Computed values

r2SCAN run on InGaZnO₄ (amorphous, low density, 5.53 g/cm³), In atom (bonded to 4 O; 3.28 Å from the defect) at an O vacancy holding one H (charge +1; as H on metal; the missing O was bonded to 1 In, 1 Ga and 2 Zn; nearest metals Ga at 1.9 Å, Zn at 2.0 Å, In at 2.3 Å, Zn at 2.6 Å and Ga at 3.5 Å) (remark: not checked against measurements; a learned potential made the glass; without the cell's charged background, about 0.2 eV higher per unit of positive charge; with the core hole its sign may differ) finished: initial-state ΔBE(In 1s) vs. the In mean in the defect-free film = 0.21 eV, In 1s BE shift (initial state only, same atom, defective minus pristine) = 0.07 eV
HSE06 run on H at an interstitial site in amorphous In-Ga oxide (In:Ga = 1:1 at. ratio), mean over samples (remark: a learned potential made the glass; the activation energy is too high, to judge by measurements) finished: long-range diffusion barrier relative to the most stable site, q = +1 = 1.51 eV
rev-vdW-DF2 run on cyclo[CH₂CH₂CH₂CHCHCH] adsorbate on the Al-terminated (100) surface of RuAl finished: d(C_ads–Al_surf), shortest = 2.26 Å, d_max(C-C) within the adsorbate = 1.53 Å
r2SCAN with semicore states run on amorphous Ga₂O₃, Ga atom (bonded to 4 O at 1.82 to 1.89 Å) (the lower in coupling of 2 such), pristine structure from quench run 3 (remark: such values missed their lab check; a learned potential made the glass) finished: ⁷¹Ga quadrupole coupling constant (C_Q) = -19.3 MHz
PBEsol on r2SCAN+rVV10 geometries run on La impurity replacing Zr at the 180° DW on (010) in the polar o-phase (Pca2_1) of ZrO₂, Pbca-like wall, tetragonal mode reversed, polar layers in registry, charge state -1, defect at (0, 0, 0) in the nonpolar parent cell, one defect per 54 Å² of wall, wall motion with O passing through the cation plane (remark: not checked against measurements; uncorrected for its images' field, which can attract the wall) finished: energy barrier for the domain wall to step through the defect in the easier direction = 0.651 eV, harder-direction activation barrier for a domain-wall step across the defect = 0.726 eV, ΔE_barrier for the DW to pass the defect, overall, easier direction = 0.736 eV, overall activation energy for the domain wall to cross the defect, harder direction = 0.809 eV
rev-vdW-DF2 run on PH adsorbed on Al-terminated theta-CuAl₂(001) finished: net Bader charge of the adsorbate = -1.43 e, adsorption-induced work function change at a coverage of one adsorbate per 1.46 nm² = -0.07 eV, maximum harmonic vibrational wavenumber of the adsorbate = 2252 cm-1
rev-vdW-DF2 run on otherwise H-terminated Si(110), band of the antisymmetric B-H stretch of BH2 bonded to Si (one mode per cell) at the reacting site after the step BH3(g) → BH2* + H* (at two bonded surface atoms (bare Si and bare Si)), in-plane cell area of 1.3 nm² (remark: not checked against measurements; the product may have lower forms) finished: per-cell infrared absorption intensity for light polarized normal to the surface = 0.7 km/mol
r2SCAN+rVV10 run on HCl* on rutile TiO₂(110) fluorinated with 5.2 on-top and 5.2 bridging F per nm², molecularly adsorbed at 0.87 per nm² (remark: the surface is metastable, as it has a lower form) finished: net Bader charge of the adsorbate = 0.02 e, E_vac(after adsorption) − E_vac(before adsorption) = 0.19 eV
optB88-vdW//rev-vdW-DF2 run on reaction (Cp)* → CHCHCHCHCH* on Si-terminated hexagonal MoSi2(10-11) (remark: the same calculation in rev-vdW-DF2 missed its lab check) finished: forward barrier E_a,fwd, referenced to the adsorbed reactant = 1.05 eV
r2SCAN+rVV10 run on bare Mo(110), reaction Ru(EtCp)2 → C14H17Ru* + H* (by C-H scission; Ru(EtCp)2 = bis(ethylcyclopentadienyl)ruthenium) at a full inhibitor layer of ethanol (bound by EtOH → C2H5O* + ½ H2; 5.9 per nm²), 1.54 nm² cell (remark: not checked against measurements) finished: energy of the adsorbed products relative to the separated reactants = -0.31 eV
RPBE//rev-vdW-DF2 run on reaction IrCp(CO)2* + O* → Ir(CO)2* + cyclo[CH(O)CHCHCHCH]* on Ir(111) (remark: this method puts whole depositions too far uphill) finished: ΔE of reaction with adsorbates at infinite separation = -0.07 eV
DD-PBE0 on r2SCAN+rVV10 geometries run on perovskite-type PbTiO₃, (001) epilayer with -3% biaxial strain, sp. gr. P4mm (remark: not checked against measurements; functionals give different forms of the perovskite cell) finished: calculated band-gap energy = 2.85 eV
LDA run on wurtzite Al₀.₆₇Sc₀.₃₃N:Ge with 6.25% cation-site substitution and 2.08% of cation sites vacant for charge compensation, fully relaxed Al₂₈Sc₁₆Ge₃N₄₈ supercell, one special quasi-random structure (remark: the same calculation in r2SCAN+rVV10 missed its lab check) finished: k_t² = 25.3 %
PBEsol on r2SCAN+rVV10 geometries run on anatase TiO₂ co-doped with 4 Sc and 4 Ta on Ti sites per 8 formula units, lowest in energy of the arrangements tried, relaxed to σ_ij = 0, P2/c space group, indexed on the ideal anatase cell with a ≤ b (remark: this method missed its lab check) finished: electronic dielectric constant along a = 4.61, ε_∞ along b = 4.61, ε^∞_cc = 4.48
r2SCAN+rVV10//rev-vdW-DF2 run on the reaction WF6* + B* → WF5* + BF* on W(110) (remark: the same calculation in rev-vdW-DF2 missed its lab check; an adsorbed state has a lower form, perhaps behind a barrier; DFT didn't follow the whole path) finished: barrier height from the separately adsorbed reactants = 0.59 eV
r2SCAN-D4/SMD//B3LYP-D4 with no outer waters run on aqueous conversion of [Ni(C5H7O2)(OH)(H2O)3] (octahedral, triplet, ligand bound by 2 carbonyl O) to [Ni(C5H7O2)(OH)(H2O)2] (square pyramidal, triplet, ligand bound by 2 carbonyl O), balanced by liquid water; ligand, in any protonation state: acetylacetonate (remark: not checked against measurements) finished: ΔG° at 25 °C = 8.9 kJ mol⁻¹